Computed values

An O atom (bonded to 1 In, 2 Ga and 1 Zn; 2.71 Å from the defect) at an O vacancy holding one H (charge -1; as H on metal; the missing O was bonded to 1 In, 1 Ga and 2 Zn; nearest metals Ga at 1.7 Å, Zn at 1.9 Å, In at 2.4 Å, Zn at 2.5 Å and Ga at 3.5 Å) in a-InGaZnO₄ cooled at a rate of 3 × 10¹² K/s was studied in DFT (r2SCAN) (remark: such values missed their lab check; a learned potential made the glass; it may ionize in a larger cell; metals trap two of the electrons, and in HSE06 such forms are almost never as stable as charge +1), where its C_Q(¹⁷O) equals -4.17 MHz and its ηQ equals 0.43.